Simulation summary

Mn4Co5Ga [P4/mmm] by PBEsol+DMFT at 600 K with a fixed double counting => magnetic ions' share of the states at the poorer edge of the gap by DMFT, taken as 0 if there is no gap or a wide band sets it 0.00 %, mean lasting moment of the Mn atoms by DMFT 3.28 μB
Sc2TeS2 [No. 71] by r²SCAN+rVV10 => energy of formation -1.93 eV per atom
YGa3N4 (11-1) [No. 8] by r²SCAN => surface energy 1.23 J/m²
ZnCoSi2O6 [C2/c] by r²SCAN+U => bulk modulus 103 GPa
BaAl4 [I4/mmm] by GGA-PBEsol => shear modulus 36 GPa, Young's modulus 88 GPa
Ta2CoB2 (210) [No. 127] by r²SCAN => surface energy 3.35 J/m²
V5B6 [Cmmm] by r²SCAN, Reuss's bound at 300 K => Reuss bulk modulus at 300 K by r2SCAN 278.1 GPa
zirconium nitride bromide [No. 166] by r²SCAN+rVV10 => bulk modulus 54 GPa
La5Ag3 [No. 140] by r²SCAN => bulk modulus 43 GPa
Ag2BeSnTe4 [No. 121] by r²SCAN+rVV10 => shear modulus 16 GPa, Young's modulus 43 GPa
FeCo2 [P4/mmm], (103) surface by r²SCAN => surface energy 2.56 J/m²
SrP2 [Pna21], (100) surface by r²SCAN => surface energy 0.33 J/m²
CoSeS [No. 31] by r²SCAN => energy of formation -0.38 eV per atom
Cs5AgO2Te [No. 123] by r²SCAN => bulk modulus 19 GPa
K2Mg3H8 [No. 12] by r²SCAN => net moment 0.00 μB per atom
Li5Fe7O12 [No. 10] by the RPA on the spins' coupling (on r²SCAN+U's orbitals) => lead of parallel spins by the RPA -18 meV per magnetic atom
Fe11Si5 [No. 221] by PBEsol+DMFT at 600 K with a fixed double counting => magnetic ions' share of the states at the poorer edge of the gap by DMFT, taken as 0 if there is no gap or a wide band sets it 0.00 %, mean lasting moment of the Fe atoms by DMFT 0.93 μB
ZrSnO3 [R-3] by HSE06+D3 => volume 16.6 Å³ per atom
Li3CaCuN2 [No. 74] by r²SCAN => bulk modulus 74 GPa
Sc3Ir4Zn [No. 229] by r²SCAN => shear modulus 82 GPa, Young's modulus 215 GPa
BaV3O8 [No. 11] by r²SCAN+U => density 4.29 g/cm³, energy above competing phases -16 meV/atom
La2TiN3 (110) [No. 63] by r²SCAN (remark: perhaps lowered by a distortion) => surface energy 0.91 J/m²
ZrTa2C3 [P-3m1] by r²SCAN => density 11.59 g/cm³, energy above competing phases -1 meV/atom, cohesive energy 8.24 eV/atom, states at Fermi level 0.26 per eV per atom
Th2OsSn [No. 123] by r²SCAN+rVV10 => volume 25.0 Å³ per atom
Heusler Ni2FeSi [Fm-3m], double counting: fixed, bands: r2scan, kelvin: 600 by r²SCAN+DMFT at 600 K with a fixed double counting => magnetic ions' share of the states at the poorer edge of the gap by DMFT, taken as 0 if there is no gap or a wide band sets it 0.00 %, mean lasting moment of the Fe atoms by DMFT 2.22 μB
MgTe6O13 [No. 148] by diffusion Monte Carlo on cohesion (with LDA's fixed nodes) => cohesive energy by diffusion Monte Carlo 3.67 eV per atom
spinel Y2MgS4 by r²SCAN+rVV10 => volume 24.4 Å³ per atom
NaCaP [P-62m] by r²SCAN => volume 22.6 Å³ per atom
SrCa2Sb2 [No. 164] by r²SCAN+rVV10, without spin-orbit coupling, over all directions => mean electron mass 0.66 electron masses
NbVSi4 [P2] by r²SCAN => shear modulus 153 GPa, Young's modulus 358 GPa
iron germanide [No. 123] by r²SCAN => energy of formation 0.27 eV per atom
Cs2Mg3Te4 [No. 72] by r²SCAN+rVV10 => calculated band gap 3.00 eV